compound & symmetry & functional & formation energy [eV per atom] \\
\hline
Na2PH & Cmcm & r2SCAN & -0.44 \\
Mn4Rh8Ga3Ge & R-3m & r2SCAN & -0.68 \\
Sc$_{6}$C$_{2}$S & P$\bar{3}$1m, no. 162 & r2SCAN & -0.84 \\
Sr$_{2}$CaPt$_{2}$ & P4/mbm, no. 127 & r2SCAN & -0.80 \\
YZn$_{4}$ & Cmcm, no. 63 & r2SCAN & -0.36 \\
GaVF$_{4}$ & C2/c, no. 15 & r²SCAN+U & -2.69 \\
La$_{3}$Cu$_{2}$Zn$_{2}$Si$_{4}$ & Immm, no. 71 & r2SCAN & -0.66 \\
Ac3ZnGe & C2/m & r2SCAN & -0.43 \\